Calculated properties

We ran HSE06 hybrid DFT on the Cl_O-v_O complex in m-zirconia (charge +2, spin 1/2, on the O site with 3 Zr at a mean 2.09 Å and the O site with 3 Zr at a mean 2.09 Å, about C1 symmetry, nucleus: Zr with 6 O at 2.03 to 2.29 Å and 1 Cl at 2.55 Å, 6.07 Å from the atom with the most spin) and found that its local spin population from Voronoi analysis is 0.015 electrons, its PAW-sphere s spin population of the atom is 0.003 electrons, its p contribution to the site's PAW-sphere spin magnetisation is 0.001 electrons and its d-orbital spin population in the atom's PAW sphere is 0.008 electrons.
We ran HSE06 hybrid DFT on the point defect Cr_Ga in gallium arsenide (charge -1, spin 2, about Cs symmetry, nucleus: Cr with 4 As at 2.48 to 2.51 Å, part of the defect and with the most spin) and found that its local spin population from Voronoi analysis is 3.912 electrons, its PAW-sphere s spin population of the atom is 0.047 electrons, its p contribution to the site's PAW-sphere spin magnetisation is 0.048 electrons and its d-orbital spin population in the atom's PAW sphere is 3.521 electrons.
We ran DD-PBE0 on HSE06 geometries on the point defect W_Hf in ordered Hf0.5Zr0.5O2 [Pc] (polar orthorhombic phase, Hf and Zr in alternate (001) planes, charge 0, spin 1, about C1 symmetry, nucleus: Hf with 7 O at 2.05 to 2.25 Å, 3.53 Å from the atom with the most spin) and found that its local spin population from Voronoi analysis is 0.003 electrons.
We ran DD-PBE0 on HSE06 geometries on the Hf_Al-Zr_Al complex in aluminum nitride (charge +1, spin 1/2, about C1 symmetry, nucleus: Zr with 4 N at 2.04 to 2.10 Å, part of the defect and with the most spin) and found that its local spin population from Voronoi analysis is 0.317 electrons.